Simulation summary

Crystal  Case  Functional  a-axis length [Å]  Unit-cell edge length b [Å]  Thickness excluding van der Waals radii [Å]  Mean dopant–neighbour distance over the 2 closest atoms [Å]  Areal strain based on area per atom [%]
Cl1 O1 Tl1  bromine incorporated on the chlorine sublattice in a sheet, 1 in 8  HSE06  3.691  4.187  5.941  2.717  0.230